DFT results

Calculations on tetragonal Al₄CoGe₂Sc₂ (I4/mmm, tetragonal) with DFT-PBEsol yield a lowest optical phonon at the zone centre (negative if imaginary) of 91.14 cm⁻¹.